Y6WO12 (R-3), at 600 K by DFT-r2SCAN => lattice thermal conductivity 2.5 W/(m K), isotopically pure lattice thermal conductivity 2.5 W/(m K), lattice thermal conductivity in 100 nm grains 2.1 W/(m K), lattice thermal diffusivity 0.89 mm²/s, isochoric heat capacity 2.87 MJ/(m³ K), heat capacity weighted anharmonic linewidth percent of frequency 5.5
Ba3MgPt2O9 (P63/mmc, hexagonal) by DFT-r2SCAN (remark: without LO-TO splitting) => top optical phonon 721 cm-1